Calculated properties

| compound | symmetry | case | theory | result |
|---|---|---|---|---|
| MgCu$_2$SiSSe$_3$ | Cm | chlorine-on-sulfur substitution, substitution level 1/4 | DFT (r2SCAN) | lattice constant a 7.986 Å; lattice constant b 7.890 Å; lattice constant c 6.802 Å; mean distance from the doped site to its 4 nearest neighbours 2.569 Å; change in volume per atom 1.949 % |
| Mg$_2$ZnWO$_6$ | R3 | gold-on-magnesium substitution (site 2 of 2), substitution level 1/8 | DFT (r2SCAN) | lattice constant a 5.206 Å; lattice constant c 13.96 Å; mean distance from the doped site to its 6 nearest neighbours 2.249 Å; change in volume per atom 2.664 % |
| Ti$_6$CO$_2$ | P$\bar{3}$1m | - | DFT (r2SCAN) | lattice constant a 5.193 Å; lattice constant c 4.792 Å |
| BaMg$_8$Al$_4$ | I4/mmm | - | DFT (r2SCAN) | lattice constant a 10.05 Å; lattice constant c 5.765 Å |